Calculated properties

With GGA-PBE, we obtain for TaPt (space group Pmma) a calculated bandgap of 0.00 eV. Experiment gives TaPt (phase not stated) a band gap of 0 eV (a metal, no gap). Calculations on zirconium monobromide (space group P3m1) with r2SCAN+rVV10 yield a calculated bandgap of 0.00 eV.